We ran RPBE//rev-vdW-DF2 on the dissociation of Mo(NH2)(CO)* into Mo(CO)* and NH2* on Mo/N-terminated β-Mo2N(001) and found that its activation energy (E_a) relative to the adsorbed reactant state is 1.11 eV.